DFT results

PBEsol on HSE06 geometries run on 4H-SiC in P63mc, P on C's site next to Ti on Si's site, 4H polytype, charge 0, spin 1/2, on the quasi-cubic site of C and the quasi-cubic site of Si, about Cs symmetry (remark: not fully relaxed) finished: N↑ − N↓ summed over all C atoms = 0.19 electrons, N↑ − N↓ summed over all P atoms = 0.03 electrons, N↑ − N↓ summed over all Si atoms = 0.24 electrons, N↑ − N↓ summed over all Ti atoms = 0.54 electrons